intermetallic WCuAl [P3112, no. 151] by HISS+SOC => electronic density of states near the Fermi level (within about 0.2 eV) 0.271 states/eV per atom
Y4LaAl5 [P4/mmm] by DFT (PBEsol) => electronic density of states near the Fermi level (within about 0.2 eV) 0.362 states/eV per atom, G_VRH 38.02 GPa, Hill-averaged Young's modulus 95.40 GPa, C11 86.42 GPa, C12 52.66 GPa, C13 54.84 GPa
PtSi4C4Sn [P3m1, no. 156], (11-20)-plane biaxial strain: +1% by HSE12s+SOC => electronic density of states near the Fermi level (within about 0.2 eV) 0.135 states/eV per atom, strain energy Es 3.179 meV per atom, mean biaxial stress (tension positive) 4.044 GPa
YTaAl4 [F-43m], on the lattice of ScTaAl4 by optB88-vdW => electronic density of states near the Fermi level (within about 0.2 eV) 0.304 states/eV per atom
NbMoCN [R3m], on the lattice of NbZrCN by hybrid DFT (HSE06) => electronic density of states near the Fermi level (within about 0.2 eV) 0.321 states/eV per atom, average vF 6.031 10⁵ m/s
intermetallic CaLiBi [I4/mmm, no. 139], constrained to the CaMgBi lattice by HSE12+SOC => electronic density of states near the Fermi level (within about 0.2 eV) 0.128 states/eV per atom
intermetallic Au4Sc [I4/m, no. 87] by WC => electronic density of states near the Fermi level (within about 0.2 eV) 0.278 states/eV per atom
Pt5Au [P4/mmm] by DFT (LDA) => electronic density of states near the Fermi level (within about 0.2 eV) 1.483 states/eV per atom
intermetallic NiCu3Ag2 [P-3m1, no. 164] by rev-vdW-DF2 => electronic density of states near the Fermi level (within about 0.2 eV) 0.463 states/eV per atom
TiCuB [Cmcm], -2.25% biaxial strain in the (001) plane, other dimensions held by N12 => electronic density of states near the Fermi level (within about 0.2 eV) 0.353 states/eV per atom, strain energy Es 16.43 meV per atom, mean biaxial stress (tension positive) -11.11 GPa
intermetallic Ag2AuSn2 [P3m1, no. 156] by DFT (PBEsol) => electronic density of states near the Fermi level (within about 0.2 eV) 0.377 states/eV per atom, C11 84.07 GPa, C12 96.25 GPa, C13 68.94 GPa, C33 100.5 GPa, C44 4.52 GPa
intermetallic Ni2PtMn [P4/mmm, no. 123] by DFT (PBEsol) => electronic density of states near the Fermi level (within about 0.2 eV) 1.035 states/eV per atom, average vF 2.746 10⁵ m/s, spin polarization P close to the Fermi level 17.60 %, G_VRH 105.7 GPa, Hill-averaged Young's modulus 272.6 GPa, C11 307.4 GPa
Hf4C2SiSn [P-6m2, no. 187] by hybrid DFT (HSE06) => electronic density of states near the Fermi level (within about 0.2 eV) 0.249 states/eV per atom
cobalt zinc silicide CoZnSi [P21/m, no. 11], constrained to the CoAlSi lattice by hybrid DFT (HSE06) => electronic density of states near the Fermi level (within about 0.2 eV) 0.292 states/eV per atom
tantalum zirconium titanium nitride TaZr2TiN2 [Amm2, no. 38] by hybrid DFT (HSE06) => electronic density of states near the Fermi level (within about 0.2 eV) 0.333 states/eV per atom
tantalum niobium nitride TaNb4N5 [Amm2, no. 38] by OFR2 => electronic density of states near the Fermi level (within about 0.2 eV) 0.088 states/eV per atom
intermetallic TiMoCu6 [P4/mmm, no. 123] by DFT (PBEsol) => electronic density of states near the Fermi level (within about 0.2 eV) 0.551 states/eV per atom, C11 307.9 GPa, C12 36.87 GPa, C13 134.4 GPa, C33 269.9 GPa, C44 84.56 GPa
lanthanum silver tin germanide LaAg2SnGe [I4mm, no. 107] by hybrid DFT (HSE06) => electronic density of states near the Fermi level (within about 0.2 eV) 0.195 states/eV per atom
scandium hafnium aluminum nitride Sc2HfAlN [P4/mmm, no. 123] by LDA+SOC => electronic density of states near the Fermi level (within about 0.2 eV) 0.512 states/eV per atom
SrAl4 [I4/mmm], on the lattice of SrMg4 by DFT (r2SCAN) => electronic density of states near the Fermi level (within about 0.2 eV) 0.549 states/eV per atom, ħω_p (directional average) 5.705 eV, free-carrier plasma energy in the ab plane 5.093 eV, c-axis Drude plasma frequency 6.765 eV, bulk resistivity × MFP, directional mean 13.27 10⁻¹⁶ Ω m², in-plane ρλ product 17.09 10⁻¹⁶ Ω m²
B11 TiAg [P4/nmm], +3.6% shear strain between [100] and [001] by DFT (LDA) => electronic density of states near the Fermi level (within about 0.2 eV) 0.517 states/eV per atom, average vF 3.539 10⁵ m/s, strain energy Es 4.545 meV per atom, σ_shear 2.513 GPa
intermetallic LaY2In3 [P4/mmm, no. 123] by DFT (r2SCAN) => electronic density of states near the Fermi level (within about 0.2 eV) 0.487 states/eV per atom
intermetallic YNi4Sn [Cmmm, no. 65] by hybrid DFT (HSE06) => electronic density of states near the Fermi level (within about 0.2 eV) 0.507 states/eV per atom
RhCu2In [P4/mmm], +1.2% uniaxial strain along [001] by DFT (r2SCAN) => electronic density of states near the Fermi level (within about 0.2 eV) 0.224 states/eV per atom, average vF 7.181 10⁵ m/s, strain energy Es 0.879 meV per atom, σ_uniaxial (tensile > 0) 1.605 GPa